r2SCAN+rVV10 gives a free-standing (101) slab of monoclinic (P21/c) ZrO2 with 8 cation layers (bare) (remark: this method missed its lab check) an expansion (+) or contraction (−) of the 1–2 cation layer spacing relative to bulk (numbering starts at the outermost layer, both faces averaged) of -26.3 %, an expansion (+) or contraction (−) of the 2–3 cation layer spacing relative to bulk (numbering starts at the outermost layer, both faces averaged) of 17.4 %, an expansion (+) or contraction (−) of the 3–4 cation layer spacing relative to bulk (numbering starts at the outermost layer, both faces averaged) of -3.9 % and an expansion (+) or contraction (−) of the 4–5 cation layer spacing relative to bulk (numbering starts at the outermost layer, both faces averaged) of 3.6 %.

r2SCAN+rVV10 predicts that a substrate-free HfO2 film with a thickness of 8 cation layers, cut parallel to the (011) plane of the polar Pca21 crystal (polar axis c, in-plane lattice relaxed, with areas as cut, with 1 × (OH⁻ added on the positive face and H⁺ added on the negative face) per 37 Å² cell) (remark: not checked against measurements) has a relaxation of the metal-layer spacing d_1,2 compared with the bulk crystal (first layer on the positive side of the polarization) of -22.1 %, a relaxation of the metal-layer spacing d_2,3 compared with the bulk crystal (first layer on the positive side of the polarization) of 11.7 %, a relaxation of the metal-layer spacing d_3,4 compared with the bulk crystal (first layer on the positive side of the polarization) of -2.0 %, a relaxation of the metal-layer spacing d_4,5 compared with the bulk crystal (first layer on the positive side of the polarization) of 3.0 %, a relaxation of the metal-layer spacing d_5,6 compared with the bulk crystal (first layer on the positive side of the polarization) of -1.2 % and a relaxation of the metal-layer spacing d_6,7 compared with the bulk crystal (first layer on the positive side of the polarization) of 5.3 %.

r2SCAN+rVV10 gives a substrate-free Hf0.5Zr0.5O2 film with a thickness of 6 cation layers, cut parallel to the (001) plane of the polar Pca21 crystal (polar axis c, Hf and Zr in alternate planes, with 3 H2O taken up on each face per 26 Å² cell, faces named by its polarization as cut) (remark: not checked against measurements; the film left that phase as it relaxed, and what it became depends on the search) a relaxation of the metal-layer spacing d_1,2 compared with the bulk crystal (first layer on the positive side of the polarization) of 0.2 %, a relaxation of the metal-layer spacing d_2,3 compared with the bulk crystal (first layer on the positive side of the polarization) of -0.2 %, a relaxation of the metal-layer spacing d_3,4 compared with the bulk crystal (first layer on the positive side of the polarization) of 0.1 %, a relaxation of the metal-layer spacing d_4,5 compared with the bulk crystal (first layer on the positive side of the polarization) of -0.2 % and a relaxation of the metal-layer spacing d_5,6 compared with the bulk crystal (first layer on the positive side of the polarization) of 0.1 %.